Simulation summary

## trigonal Ta3CrAl2C2 in P3m1, +1% biaxial strain in the (0001) plane
SOGGA results
density of states within about 0.2 eV of the Fermi energy: 0.421 states/eV per atom
E_strained − E_unstrained: 3.091 meV per atom
half-trace of the in-plane stress tensor (compression negative): 3.650 GPa

## RuSn2 in P4/mmm
r2SCAN results
density of states within about 0.2 eV of the Fermi energy: 0.474 states/eV per atom
mean Fermi velocity ⟨vF⟩: 2.828 10⁵ m/s
shear modulus (VRH average): 53.36 GPa
modulus of elasticity (Hill average): 137.7 GPa
C11: 196.7 GPa
C12: 66.50 GPa